First-principles data

The Ti-S pair (Ti on Cu's site and S on Cu's site) in Cu (Fm-3m) (108-site supercell, 2.40 Å apart, on lattice sites 2.53 Å apart, sharing 4 host neighbours) was studied in PBEsol on rescaled r2SCAN geometries (remark: the same calculation in r2SCAN missed its lab check on indium's pairs in Cu and Ag), where its binding energy Eb (positive values indicate an attractive interaction) equals 0.335 eV.
Within LAK on r2SCAN geometries, a Zn atom (bonded to 4 O; 3.95 Å from the defect) at an O vacancy (charge 0; the missing O was bonded to 1 In, 1 Ga and 1 Zn; nearest metals Ga at 1.5 Å, Zn at 1.8 Å, In at 1.8 Å, In at 3.4 Å and Zn at 3.4 Å) in non-crystalline InGaZnO₄ formed by cooling at 3 kelvin per picosecond (remark: such values missed their lab check; a learned potential made the glass) is found to have a ⁶⁷Zn C_Q of -21.4 MHz.
A recoil event initiated on the silicon sublattice of SiC (P6₃mc, No. 186) (one simulation of a 24.8 eV primary knock-on atom with 4 bonds to carbon on one of the crystallographically distinct 4H sites, supercell of 192 atoms at 0 K, launched in the [0 1 -1 0.21] direction, 68° from head-on to a bonded atom, along a line missing the silicon atom 2.6 Å ahead by 1.7 Å) was studied in r2SCAN molecular dynamics, where its PKA displacement at t = 38.89 fs equals 2.86 Å, its PKA displacement at t = 54.76 fs equals 3.08 Å, its PKA displacement at t = 84.01 fs equals 3.04 Å, its PKA displacement at t = 123 fs equals 3.48 Å, its PKA displacement at t = 184.73 fs equals 3.86 Å and its PKA displacement at t = 275.7 fs equals 3.66 Å.
Chromium at a substitutional site in diamond cubic Si (Fd-3m, No. 227) (most stable configuration of each charge state) was studied in r2SCAN, where its isotropic elastic dipole in charge state 0 (positive for lattice expansion) equals 2.1 eV.
Within r2SCAN ΔSCF on r2SCAN+rVV10 geometries, an O atom (in C3H6O; bonded to C, and to Si of the surface; accepting an H bond from O) of reacted acetone (inserted into a surface Si-O bond) on a-SiO₂ functionalized with OH at 4.1 groups/nm² (θ = 0.69 nm⁻²) (remark: its lab check passed, but had no case like this; one small patch, and a learned potential made the glass; the surface is metastable, as it has a lower form; other products may be lower) is found to have an O 1s binding energy (referenced to the vacuum level of the adsorbate-free surface, calibrated to one measured line) of 538.41 eV, an O 1s core-level shift with respect to the substrate line of 0.21 eV, an initial-state contribution to the substrate-referenced oxygen 1s binding-energy shift of 0.40 eV and a final-state contribution to the O 1s core-level shift relative to the substrate peak of -0.19 eV.
Within PBE0-D3(BJ)//ωB97X-D3(BJ), the gas-phase dissociative ionization e⁻ + Ir(MeCp)(C2H4)2 → Ir(C2H4)2⁺ + MeCp + 2 e⁻ (remark: not checked against measurements; a ground state's spin is unsure) is found to have a minimum energy thermochemically required for the reaction at 0 K of 11.16 eV.
an extra K atom in amorphous CaMgSi2O6 (charge +1, Fermi level at mid-gap, mean over cells' lowest sites) was studied in PBEsol on r2SCAN geometries (remark: not checked against measurements; a learned potential made the glass), where its formation energy in the K-rich limit (bulk K reference) equals -1.67 eV and its E_sol (ref. free K atom) equals -2.59 eV.
Within HISS, interstitial hydrogen close to the interface of m-HfO₂(001) with amorphous SiO₂ (depth of 4.4 Å in amorphous SiO₂ from interface 2, 1 O neighbor(s) in charge state +1, 1 Si neighbor(s) in charge state -1) (remark: one site in one model; a metastable level in HSE06; its depth differs with its charge; the same calculation in HSE06 missed its lab check) is found to have a (+1/0) charge transition level above the VBM of monoclinic HfO₂ of 5.24 eV.